Computed values

Crystal	System	Functional	Remark	Result
CHNH* → HCN* + H* on Ru(10-15)	-	optB88-vdW//rev-vdW-DF2	not checked against measurements	surface reaction energy ΔE, each adsorbate in its own cell -0.41 eV
a-SiO2 with a surface OH coverage of 4.1 per nm²	reaction O-H* + Ru(EtCp)2 → O-Ru(EtCp)* + EtCpH (Ru(EtCp)2 = bis(ethylcyclopentadienyl)ruthenium) at a full inhibitor layer of benzotriazole (bound by benzotriazole + OH* → C6H4N3* + H2O; 2.1 per nm²), 1.45 nm² cell	optB88-vdW//r2SCAN+rVV10	not checked against measurements; one patch of a glass that a learned potential made; the slab has a lower form	reaction energy to the adsorbed products, relative to the separated reactants 0.13 eV
dissociation step *Mo(PF2)(PF3)3 → *Mo(PF2)(PF3)2 + *PF3 on the (110) facet of Mo	-	RPBE//rev-vdW-DF2	this method puts whole depositions too far uphill	surface reaction energy ΔE, each adsorbate in its own cell -0.33 eV
clean TiN (100) facet	reaction Si(nBu)(OH)3 → C4H11O3Si* + H* (by O-H scission, with the H going to the surface's N; Si(nBu)(OH)3 = butyltrihydroxysilane), 1.16 nm² cell	rev-vdW-DF2//r2SCAN+rVV10	not checked against measurements	reaction energy to the adsorbed products, relative to the separated reactants -1.69 eV